| Formula | Symmetry | Case | Theory | Result |
|---|---|---|---|---|
| AlRu | Pm-3m, no. 221 | interstitial-interstitial C–N complex, CsCl type structure, 108-site supercell, 3.02 Å apart, sharing 2 host neighbours, C beside 2 Al and 4 Ru, N beside 2 Al and 4 Ru | r2SCAN meta-GGA | change in the relaxation volume on pairing 0.1 Å³; largest displacement of a host atom 0.44 Å; Bader charge of C -1.54 e; shortest C-Al distance 1.93 Å; Bader charge of N -1.68 e; shortest N-Al distance 1.84 Å |
| Rh | Fm-3m, no. 225 | pair of substitutional titanium atoms on the Rh sublattice, separated by 3.78 Å, their lattice sites by 3.81 Å, 4 host atoms adjacent to both, 108-site supercell | r2SCAN meta-GGA | change in the relaxation volume on pairing -0.2 Å³; largest displacement of a host atom 0.03 Å; Bader charge of Ti 1.53 e; shortest Ti-Rh distance 2.68 Å; displacement of Ti off the lattice site 0.01 Å |